DFT results

CoNiAu$_{2}$Sn$_{4}$ (space group P2/m), +3% equibiaxial strain in (100), other strain components zero by LAK -> near-Fermi-level density of states (DOS, window half-width ≈ 0.2 eV) 0.470 states/eV per atom
Ti$_{2}$CS MAX phase by r²SCAN (remark: doubtful) -> near-Fermi-level density of states (DOS, window half-width ≈ 0.2 eV) 0.268 states/eV per atom
monoclinic TiO (space group C2/m) by SCAN -> near-Fermi-level density of states (DOS, window half-width ≈ 0.2 eV) 0.239 states/eV per atom
ordered Sn$_{0.5}$Ge$_{0.5}$ (space group F$\bar{4}$3m) by PW91 (remark: doubtful) -> near-Fermi-level density of states (DOS, window half-width ≈ 0.2 eV) 0.041 states/eV per atom
ordered Hf$_{0.5}$Ti$_{0.5}$Si$_{2}$ (space group Amm2) by vdW-DF-cx (remark: doubtful: the average over energy may be far from the value at the Fermi level itself, and can even change the other way) -> near-Fermi-level density of states (DOS, window half-width ≈ 0.2 eV) 0.236 states/eV per atom
Ag$_{5}$NI$_{2}$ (space group R$\bar{3}$m) by GGA-PBEsol -> near-Fermi-level density of states (DOS, window half-width ≈ 0.2 eV) 0.192 states/eV per atom
Ba$_{2}$FeNbO$_{6}$ (barium ferroniobate) (space group P4/mmm) by PBEsol+U (remark: not the ground state) -> near-Fermi-level density of states (DOS, window half-width ≈ 0.2 eV) 0.038 states/eV per atom, spin polarization near the Fermi level 52.59 %, max. atomic spin moment m$_{s}$ 4.372 μ_B
RuNi$_{3}$GeSi$_{3}$ (space group Pm) by GGA-PBE -> near-Fermi-level density of states (DOS, window half-width ≈ 0.2 eV) 0.241 states/eV per atom